compound & symmetry & case & theory & remark & lowest principal value of the saddle's elastic dipole less the ground state's orientation average (positive if it expands the crystal) [eV] & middle principal value of the saddle's elastic dipole less the ground state's orientation average (positive if it expands the crystal) [eV] & highest principal value of the saddle's elastic dipole less the ground state's orientation average (positive if it expands the crystal) [eV] \\
\hline
hexagonal close-packed Ti & - & diffusion of the Ta_{Ti}-v_{Ti} complex, path: the lowest for long-range travel & DFT (PBEsol) & a rival form or path lies close; this method missed its lab check & -5.8 & -4.6 & 3.7 \\
α-W & - & diffusion of the Pd_{W}-v_{W} complex, path: the lowest for long-range travel & RPBE & the same calculation in PBEsol missed its lab check & -3.8 & 3.8 & 5.9 \\
cubic Sc2O3 & Ia-3 & P migration by the interstitial mechanism, path: the lowest for long-range travel, charge -1 & DFT (PBEsol) & a rival form or path lies close; not checked against measurements & -7.3 & 0.5 & 14.8 \\
monoclinic ZrO2 & - & interstitial Fe diffusion, path: the lowest for long-range travel along one line, charge +3 & DFT (PBEsol) & a change of spin could lower the barrier; a rival form or path lies close; the supercell may bias an open shell's anisotropy; not checked against measurements & 0.3 & 8.0 & 17.8 \\
hafnon (HfSiO4) & - & interstitial K diffusion, path: the lowest for long-range travel along one line, charge +1 & r2SCAN meta-GGA & not checked against measurements & -2.3 & 1.0 & 4.0 \\
rocksalt MgO & - & diffusion of the Li_{Mg}-v_{Mg} complex, path: the lowest for long-range travel, charge -3 & r2SCAN meta-GGA & the pair may not be bound; a rival form or path lies close; not checked against measurements & -0.4 & 4.5 & 13.6 \\
zircon-type ZrSiO4 & - & interstitial Mn diffusion, path: the lowest for long-range travel along one line, charge +3 & DFT (PBEsol) & the supercell may bias an open shell's anisotropy; not checked against measurements & -2.3 & 0.9 & 3.0 \\
zincblende BN & - & interstitial K diffusion, path: the lowest for long-range travel, charge +1 & HSE06 hybrid DFT & a rival form or path lies close; not checked against measurements & -15.9 & -11.8 & 44.3 \\
hcp Co & - & vacancy-mediated vanadium diffusion on the Co sublattice, path: the lowest for long-range travel & DFT (PBEsol) & a rival form or path lies close; the same calculation in RPBE missed its lab check & -2.1 & 3.3 & 6.5 \\
zincblende GaSb & - & interstitial Cu diffusion, path: the lowest for long-range travel, charge +1 & HSE06 hybrid DFT & a rival form or path lies close; not checked against measurements & -1.7 & -1.5 & -1.5 \\
bcc Ta & - & diffusion of the Pd_{Ta}-v_{Ta} complex, path: the lowest for long-range travel & r2SCAN meta-GGA & the same calculation in PBEsol missed its lab check & 1.3 & 2.8 & 2.8 \\
CaF2 & Fm-3m & Ag migration by the interstitial mechanism, path: the lowest for long-range travel, charge +1 & r2SCAN meta-GGA & depends on the cell's size; an unconfirmed saddle; not checked against measurements & -1.2 & 7.3 & 12.4 \\